First-principles data

## WTeS (space group F-43m)
r²SCAN results
principal EFG component V$_{zz}$ at the W site: -2.28 ×10²¹ V/m²
W quadrupolar asymmetry parameter η$_Q$: 0.00
principal EFG component V$_{zz}$ at the Te site: 14.5 ×10²¹ V/m²
Te quadrupolar asymmetry parameter η$_Q$: 0.00
principal EFG component V$_{zz}$ at the S site: -4.07 ×10²¹ V/m²
S quadrupolar asymmetry parameter η$_Q$: 0.00

## cubic perovskite potassium magnesium chloride
r²SCAN results
principal EFG component V$_{zz}$ at the K site: 0.00 ×10²¹ V/m²
principal EFG component V$_{zz}$ at the Mg site: 0.00 ×10²¹ V/m²
principal EFG component V$_{zz}$ at the Cl site: 7.89 ×10²¹ V/m²
Cl quadrupolar asymmetry parameter η$_Q$: 0.00
magnitude of the Cl quadrupole coupling constant: 15.6 MHz
highest NQR transition frequency for Cl: 7.80 MHz

## PtZnGa$_2$ (space group Cmcm, No. 63)
r²SCAN results
principal EFG component V$_{zz}$ at the Zn site: -8.63 ×10²¹ V/m²
Zn quadrupolar asymmetry parameter η$_Q$: 0.72
magnitude of the Zn quadrupole coupling constant: 25.5 MHz
highest NQR transition frequency for Zn: 7.05 MHz
principal EFG component V$_{zz}$ at the Ga site: -3.63 ×10²¹ V/m²
Ga quadrupolar asymmetry parameter η$_Q$: 0.40

## SrBiNpO$_6$ (space group P$\bar{3}$1c, No. 163)
r²SCAN results
principal EFG component V$_{zz}$ at the Sr site: 2.57 ×10²¹ V/m²
Sr quadrupolar asymmetry parameter η$_Q$: 0.00
magnitude of the Sr quadrupole coupling constant: 19.0 MHz
highest NQR transition frequency for Sr: 3.16 MHz
principal EFG component V$_{zz}$ at the Bi site: 2.46 ×10²¹ V/m²
Bi quadrupolar asymmetry parameter η$_Q$: 0.00

## Sr$_4$Au$_2$O (space group I4/mmm, No. 139)
r²SCAN results
principal EFG component V$_{zz}$ at the O site: 3.72 ×10²¹ V/m²
O quadrupolar asymmetry parameter η$_Q$: 0.00
magnitude of the O quadrupole coupling constant: 2.30 MHz
highest NQR transition frequency for O: 0.690 MHz

## TiNiCu (space group I4mm, No. 107)
r²SCAN results
principal EFG component V$_{zz}$ at the Ti site: 0.86 ×10²¹ V/m²
Ti quadrupolar asymmetry parameter η$_Q$: 0.00
magnitude of the Ti quadrupole coupling constant: 5.12 MHz
highest NQR transition frequency for Ti: 1.10 MHz
principal EFG component V$_{zz}$ at the Ni site: -2.52 ×10²¹ V/m²
Ni quadrupolar asymmetry parameter η$_Q$: 0.00

## Pb$_2$SbBr (space group R$\bar{3}$m, No. 166)
r²SCAN+rVV10 results
principal EFG component V$_{zz}$ at the Br site: 1.72 ×10²¹ V/m²
Br quadrupolar asymmetry parameter η$_Q$: 0.00
magnitude of the Br quadrupole coupling constant: 12.8 MHz
highest NQR transition frequency for Br: 6.40 MHz

## Cs$_2$AgCaBr$_5$ (space group Cmc2$_1$, No. 36)
r²SCAN+rVV10 results
principal EFG component V$_{zz}$ at the Ag site: 9.63 ×10²¹ V/m²
Ag quadrupolar asymmetry parameter η$_Q$: 0.51
principal EFG component V$_{zz}$ at the Ca site: 1.42 ×10²¹ V/m²
Ca quadrupolar asymmetry parameter η$_Q$: 0.72
magnitude of the Ca quadrupole coupling constant: 1.40 MHz
highest NQR transition frequency for Ca: 0.284 MHz

## LaAu$_2$GaSi (space group P4/nmm, No. 129)
r²SCAN results
principal EFG component V$_{zz}$ at the La site: 5.71 ×10²¹ V/m²
La quadrupolar asymmetry parameter η$_Q$: 0.00
magnitude of the La quadrupole coupling constant: 28.4 MHz
highest NQR transition frequency for La: 6.09 MHz
principal EFG component V$_{zz}$ at the Ga site: -4.42 ×10²¹ V/m²
Ga quadrupolar asymmetry parameter η$_Q$: 0.00

## RbAgB2Br8 (space group R-3)
r²SCAN+rVV10 results
principal EFG component V$_{zz}$ at the Rb site: 0.00 ×10²¹ V/m²
principal EFG component V$_{zz}$ at the Ag site: -1.24 ×10²¹ V/m²
Ag quadrupolar asymmetry parameter η$_Q$: 0.00
principal EFG component V$_{zz}$ at the B site: -0.129 ×10²¹ V/m²
B quadrupolar asymmetry parameter η$_Q$: 0.00
magnitude of the B quadrupole coupling constant: 0.127 MHz

## BaPdSb (space group I4$_1$md, No. 109)
r²SCAN+rVV10 results
principal EFG component V$_{zz}$ at the Ba site: -3.25 ×10²¹ V/m²
Ba quadrupolar asymmetry parameter η$_Q$: 0.18
magnitude of the Ba quadrupole coupling constant: 18.5 MHz
highest NQR transition frequency for Ba: 9.31 MHz
principal EFG component V$_{zz}$ at the Pd site: 9.86 ×10²¹ V/m²
Pd quadrupolar asymmetry parameter η$_Q$: 0.08

## YCu$_3$Se$_3$ (space group R$\bar{3}$, No. 148)
r²SCAN results
principal EFG component V$_{zz}$ at the Se site: -1.41 ×10²¹ V/m²
Se quadrupolar asymmetry parameter η$_Q$: 0.78

## SrNiSn$_2$ (space group Pnma, No. 62)
r²SCAN results
principal EFG component V$_{zz}$ at the Sr site: 1.06 ×10²¹ V/m²
Sr quadrupolar asymmetry parameter η$_Q$: 0.89
magnitude of the Sr quadrupole coupling constant: 7.84 MHz
highest NQR transition frequency for Sr: 1.22 MHz
principal EFG component V$_{zz}$ at the Ni site: 1.17 ×10²¹ V/m²
Ni quadrupolar asymmetry parameter η$_Q$: 0.66

## TlGa(SeO$_4$)$_2$ (space group C2/m, No. 12)
r²SCAN results
principal EFG component V$_{zz}$ at the Se site: -5.84 ×10²¹ V/m²
Se quadrupolar asymmetry parameter η$_Q$: 0.32

## Sr$_4$MgRh (space group C2/c, No. 15)
r²SCAN results
principal EFG component V$_{zz}$ at the Mg site: -0.50 ×10²¹ V/m²
Mg quadrupolar asymmetry parameter η$_Q$: 0.26
magnitude of the Mg quadrupole coupling constant: 2.43 MHz
highest NQR transition frequency for Mg: 0.719 MHz
principal EFG component V$_{zz}$ at the Rh site: -7.99 ×10²¹ V/m²
Rh quadrupolar asymmetry parameter η$_Q$: 0.56

## Ba2RhCuGa6 (space group R-3m)
r²SCAN results
principal EFG component V$_{zz}$ at the Ba site: -10.5 ×10²¹ V/m²
Ba quadrupolar asymmetry parameter η$_Q$: 0.00
magnitude of the Ba quadrupole coupling constant: 59.9 MHz
highest NQR transition frequency for Ba: 30.0 MHz
principal EFG component V$_{zz}$ at the Rh site: 1.70 ×10²¹ V/m²
Rh quadrupolar asymmetry parameter η$_Q$: 0.01